Simulation summary

| Compound | Space group | Case | Method | Remark | Result |
|---|---|---|---|---|---|
| ordered CdS0.5Se0.25Te0.25 | No. 156 | -2% uniaxial strain along [0001] | r2SCAN | without LO-TO splitting | top zone-centre optical mode 290 1/cm |
| V2OH2F2 | No. 15 | - | HSE06 | - | magnetic moment per atom 0.57 μB/atom |
| Pd2PtNi3 | R-3m | - | MACE-MPA-0 (machine-learned potential) | - | bulk modulus 187 GPa |
| Nb3WMo3 | No. 42 | - | optB88-vdW | - | average DOS within approximately ±0.2 eV of the Fermi level 0.617 states/eV per atom |
| Hf2S | No. 194 | -2.4% uniaxial strain along [1-100] | PBEsol | doubtful | average DOS within approximately ±0.2 eV of the Fermi level 0.486 states/eV per atom |
| Gd9ZnGa2 | No. 65 | - | HSE06 | - | average volume per atom 29.5 Å3/atom |
| Ti2GaC MAX phase | No. 194 | -2.4% uniaxial strain along [0001] | MS2 | - | average DOS within approximately ±0.2 eV of the Fermi level 0.333 states/eV per atom |
| ordered Ga0.5Al0.5Sb | No. 25 | - | r2SCAN | - | average volume per atom 29.2 Å3/atom |
| rutile VO2 | No. 136 | - | vdW-DF | - | average DOS within approximately ±0.2 eV of the Fermi level 0.503 states/eV per atom; spin polarisation in the vicinity of the Fermi level 99.00 %; maximum site-projected spin moment 1.022 μ_B |
| Pd3Sn | Fm-3m | - | PBEsol | - | ΔH_f -0.48 eV atom⁻¹ |
| Li7Cu | No. 12 | - | HSEsol | doubtful: the k-mesh, or the interpolation on it, may be too coarse | average DOS within approximately ±0.2 eV of the Fermi level 0.365 states/eV per atom |
| cubic Cs2CuSbCl6 | - | - | GAM | - | average volume per atom 30.2 Å3/atom |
| BaVNiAs2 | No. 119 | spins parallel | LDA | - | average volume per atom 19.7 Å3/atom |
| W6Si3C2N | P2 | +0.5% biaxial strain in the (001) plane | SCAN | - | average DOS within approximately ±0.4 eV of the Fermi level 0.431 states/eV per atom |
| BeCd4S5 | No. 160 | - | PET-OMat-S (machine-learned potential) | - | bulk modulus 57 GPa |
| Zn2B2SiO7 | No. 113 | - | PBEsol | - | calculated lowest direct band-gap energy E_dir 3.606 eV |